Simulation summary

orthorhombic LaYCo (Immm) by PET-OMat-S (machine-learned potential) (remark: without LO-TO splitting) -> highest zone-center phonon frequency 174 cm-1
monoclinic XeC2O4F2 (C2/m), 6 GPa by rVV10 -> volume 13.3 Å³/atom
hexagonal La2PtAs2 (P63/mmc), (0001) in-plane biaxial strain of +3% by r2SCAN -> volume 26.3 Å³/atom
Ba2SrCaS4 (P2/m) by HSE06 -> computed band gap 3.14 eV
tetragonal CdHgSn2S4 (I-42m) by r2SCAN -> computed smallest direct gap 0.731 eV
tetragonal Cd4ZnS5 (I-4m2) by PET-MAD-S 1.6 (machine-learned potential) -> lowest optical phonon at the zone centre (negative if imaginary) 40.47 cm⁻¹
hexagonal titanium(IV) sulfide (P63mc) by LDA -> shear modulus (Hill average) 29.53 GPa, Young's modulus (Hill average) 74.23 GPa, elastic constant C11 160.6 GPa, elastic constant C12 32.84 GPa, elastic constant C13 15.90 GPa, elastic constant C33 61.21 GPa
tetragonal NiIn4Ag (P4/mmm) by MACE-MPA-0 (machine-learned potential) -> elastic constant C11 71.22 GPa, elastic constant C12 48.87 GPa, elastic constant C13 40.35 GPa, elastic constant C33 65.78 GPa, elastic constant C44 -19.85 GPa
trigonal BaHfNb2O8 (P-3m1) by PBEsol -> volume 17.7 Å³/atom
monoclinic MgBi2O6 (C2/m) by MVS -> onset of strong absorption (10 per μm) 2.483 eV, reflectance at 589 nm 17.04 %, refractive index at 589 nm 2.351, extinction coefficient at 589 nm 0.326, refractive index at 193 nm 1.804, extinction coefficient at 193 nm 0.579
tetragonal MnCo2Ir2ZnGa2 (P4mm) by optB88-vdW -> density of states within about 0.2 eV of the Fermi level 0.652 states/eV per atom, spin polarisation near the Fermi level 49.06 %, largest spin moment on one atom 3.065 μB
triclinic C12H12N2Te2 (P-1), 1.5 GPa by HSE06+D3 -> mean electron effective mass 0.95 m_e
tetragonal Hf3ZrCu4 (P4/mmm) by r2SCAN (remark: doubtful) -> net magnetic moment 0.36 μB/atom
C5H4Cl2OS2 (C2/c) by r²SCAN+D3(BJ) -> hole mass (harmonic mean over directions) 1.514 m_e, shear modulus (Hill average) 7.11 GPa, Young's modulus (Hill average) 17.76 GPa, Poisson's ratio (Hill average) 0.249
η-AuSn4 (Ccce), (001) in-plane biaxial strain of +1% by r2SCAN -> density of states within about 0.2 eV of the Fermi level 0.421 states/eV per atom, energy relative to the unstrained cell 1.718 meV/atom, mean in-plane stress, positive in tension 0.901 GPa
tetragonal Hf4ZrN4 (I4/m), (001) in-plane biaxial strain of -1.5% by r²SCAN+SOC (remark: doubtful: the average over energy may be far from the value at the Fermi level itself, and can even change the other way) -> density of states within about 0.2 eV of the Fermi level 0.421 states/eV per atom